First-principles data

PBEsol+DMFT predicts that Ni2B (space group I4/mcm) (pressure: 6 GPa) has a maximum dynamically screened moment of a d shell in the paramagnetic state of 0.076 μ_B, a largest instantaneous d-shell magnetic moment of 1.036 μ_B and a mass enhancement factor of 1.349.
PBEsol+DMFT gives half-Heusler ZrRhSb (ε_biax = +0.5% in the (110) plane) a maximum dynamically screened moment of a d shell in the paramagnetic state of 0.000 μ_B and a largest instantaneous d-shell magnetic moment of 1.172 μ_B.
PBEsol+DMFT predicts that Fe6ZnGe (space group P4/mmm) (ε_biax = -1.6% in the (001) plane) has a maximum dynamically screened moment of a d shell in the paramagnetic state of 1.804 μ_B and a largest instantaneous d-shell magnetic moment of 2.326 μ_B.
PBEsol+DMFT gives LiNiTe2 (space group R-3m) a maximum dynamically screened moment of a d shell in the paramagnetic state of 0.217 μ_B, a largest instantaneous d-shell magnetic moment of 1.038 μ_B and a mass enhancement factor of 1.304.
PBEsol+DMFT predicts that HfZrCoNi (space group Amm2) (ε_biax = -2% in the (001) plane) has a maximum dynamically screened moment of a d shell in the paramagnetic state of 0.109 μ_B, a largest instantaneous d-shell magnetic moment of 1.425 μ_B and a mass enhancement factor of 1.118.
PBEsol+DMFT gives Cu2MoBr6 (space group R-3) a maximum dynamically screened moment of a d shell in the paramagnetic state of 2.198 μ_B and a largest instantaneous d-shell magnetic moment of 2.639 μ_B.
PBEsol+DMFT predicts that InGeCrF6 (space group P3) (-0.75% [11-20] uniaxial strain) has a maximum dynamically screened moment of a d shell in the paramagnetic state of 2.958 μ_B and a largest instantaneous d-shell magnetic moment of 3.040 μ_B.
PBEsol+DMFT gives MoIr (space group P4/mmm) a maximum dynamically screened moment of a d shell in the paramagnetic state of 0.084 μ_B, a largest instantaneous d-shell magnetic moment of 1.753 μ_B and a mass enhancement factor of 1.072.